At the HSE06-D3(BJ)//r2SCAN+rVV10 level, the reaction O-H* + WF6 → O-WF5* + HF at a full inhibitor layer of (dimethylamino)trimethylsilane (bound by SiMe3(NMe2) + H* → SiC3H9* + C2H7N; 2.8 per nm²) on amorphous SiO2 with 4.1 OH/nm² (1.45 nm² periodic slab model) (remark: not checked against measurements; one patch of a glass that a learned potential made; the slab has a lower form) shows an apparent barrier (transition state vs. separated reactants) of 1.73 eV, an Ea from the adsorbed state of 2.12 eV, an inhibitor-induced shift in transition-state energy (inhibited minus uninhibited surface, each at its best site) of 1.64 eV, a final-state energy with products adsorbed, relative to reactants at infinite separation of 0.57 eV and a ΔE, separated reactants → separated products of 0.87 eV.
At the r2SCAN+rVV10 level, the reaction [C8H20NSi]* + HfCp(NMe2)3 → NMe2* + [C8H20NSi]Hf(C5H5)(NMe2)2* (HfCp(NMe2)3 = (cyclopentadienyl)tris(dimethylamido)hafnium) at a full inhibitor layer of butyl(dimethylamino)dimethylsilane (bound by SiMe2(nBu)(NMe2) → SiC8H20N* + ½ H2; 2.0 per nm²) on W (110), bare (1.48 nm² periodic slab model) (remark: not checked against measurements; a structure isn't fully relaxed; from a constrained structure, not a true saddle) shows an apparent barrier (transition state vs. separated reactants) of 3.52 eV and an Ea from the adsorbed state of 4.52 eV.
At the rev-vdW-DF2//r2SCAN+rVV10 level, the reaction N-H* + WF6 → N-WF5* + HF on amorphous Si3N4 with 4.3 NH2 and 4.3 NH per 100 Å² of surface (1.16 nm² periodic slab model) (remark: r2SCAN+rVV10 missed its lab check on barriers; its edge-sharing tetrahedra may be unusually reactive; one patch of a glass that a learned potential made; the saddle may be that of another motion; the slab has a lower form) shows an apparent barrier (transition state vs. separated reactants) of -0.32 eV.
At the optB88-vdW//r2SCAN+rVV10 level, the reaction O-H* + MoO2Br2 → O-MoO2Br* + HBr at a full inhibitor layer of aniline (bound by aniline + OH* → C6H6N* + H2O; 4.5 per nm²), less one molecule per cell, on amorphous Al2O3 with 7.2 OH/nm² (1.11 nm² periodic slab model) (remark: not checked against measurements; from a constrained structure, not a true saddle; one patch of a glass that a learned potential made; the products lie above the transition state; the slab has a lower form) shows an apparent barrier (transition state vs. separated reactants) of 0.37 eV and an inhibitor-induced shift in transition-state energy (inhibited minus uninhibited surface, each at its best site) of 1.32 eV.
At the r2SCAN+rVV10 level, the reaction Ta(NtBu)(NMe2)3 → Ta(NtBu)(NMe2)2* + NMe2* (Ta(NtBu)(NMe2)3 = (tert-butylimido)tris(dimethylamido)tantalum) at a full inhibitor layer of (dimethylamino)trimethylsilane (bound by SiMe3(NMe2) → SiC5H14N* + ½ H2; 1.9 per nm²) on Ru (0001), bare (1.57 nm² periodic slab model) (remark: not checked against measurements; from a constrained structure, not a true saddle; the inhibitors move aside, over an unknown barrier) shows an apparent barrier (transition state vs. separated reactants) of 1.59 eV, an Ea from the adsorbed state of 1.93 eV and an inhibitor-induced shift in transition-state energy (inhibited minus uninhibited surface, each at its best site) of 5.24 eV.